Formula	Symmetry	System	Functional	Work function φ [eV]	lab value
molybdenum mononitride	P6$_3$/mmc	(11$\bar{2}$0) surface, 7.1 Å thick film	PBEsol	4.29	MoN (phase not stated): work function 5.33 eV (capacitor top electrode material)
gallium(III) antimonide	-	thin film exposing the (100) face, thickness ≈ 11 Å, As substituted for the outermost Sb	LDA	4.92	-